{"formula": "Pb3Bi2Sb4Te12", "case": "sheet", "xc": "PW91", "electron affinity [eV]": 4.39}
{"formula": "orthorhombic ZrO2", "sg": "Pnma", "case": "(001) surface, 9.7 Å film", "experimental value": "ZrO2 (phase not stated): electron affinity 2.5 eV", "xc": "DFT-PBEsol", "electron affinity [eV]": 2.25}
{"formula": "orthorhombic InGa2N3", "sg": "Imm2", "case": "(010) surface, 5.0 Å film", "xc": "HSE06@PBE", "electron affinity [eV]": 4.76}
{"formula": "SnGeS4", "case": "aluminum dopant on a germanium site in a sheet, 25% Al", "xc": "DFT-HSE06", "remark": "doubtful", "electron affinity [eV]": 6.83}
{"formula": "monoclinic GeSiO4", "sg": "P2_1", "case": "(001) surface, 21.1 Å film", "xc": "RPBE", "electron affinity [eV]": 5.15}
{"formula": "hexagonal SiC", "sg": "P-6m2", "case": "2D sheet, 1 layer", "experimental value": "SiC (phase not stated): electron affinity 4 eV", "xc": "HSE06@PBE", "electron affinity [eV]": 2.12}
{"formula": "rhombohedral KInS2", "sg": "R-3m", "case": "(11-20) surface, 5.9 Å film", "xc": "DFT-PBE", "electron affinity [eV]": 2.91}
{"formula": "rock-salt PbTe", "sg": "Fm-3m", "case": "(001) surface, 9.7 Å film", "experimental value": "PbTe (cubic, Fm-3m): electron affinity 4.6 eV (298 K)", "xc": "DFT (LDA)", "electron affinity [eV]": 4.04}
{"formula": "orthorhombic Sn3ZnO4", "sg": "Pmm2", "case": "2D sheet, 2 layers", "xc": "DFT-r2SCAN", "remark": "doubtful", "electron affinity [eV]": 3.62}
{"formula": "monoclinic LaTaO4", "sg": "C2/m", "case": "(001) surface, 14.2 Å film", "xc": "DFT-PBEsol", "electron affinity [eV]": 2.72}
{"formula": "monoclinic GaAlS3", "sg": "C2/m", "case": "(001) surface, 6.8 Å film", "xc": "DFT-r2SCAN", "electron affinity [eV]": 4.45}
{"formula": "chalcopyrite CuInSe2", "sg": "I-42d", "case": "(110) surface, 8.3 Å film", "experimental value": "CuInSe2 (I-42d): electron affinity 4.58 eV", "xc": "PBEsol+D3", "electron affinity [eV]": 4.49}
{"formula": "Ga3Al2AsSb4", "sg": "Imm2", "case": "(100) surface, 4.3 Å film", "xc": "DFT-PBE", "electron affinity [eV]": 4.12}
{"formula": "tetragonal WS3", "sg": "P4/ncc", "case": "2D sheet, 1 layer", "xc": "PBE+D3(BJ)", "electron affinity [eV]": 4.69}
{"formula": "trigonal InGaNAs", "sg": "P3m1", "case": "(11-20) surface, 5.6 Å film", "xc": "DFT (LDA)", "electron affinity [eV]": 4.91}
{"formula": "cubic ScCoTe", "sg": "F-43m", "case": "(110) surface, 8.4 Å film", "xc": "DFT-PBEsol", "electron affinity [eV]": 3.49}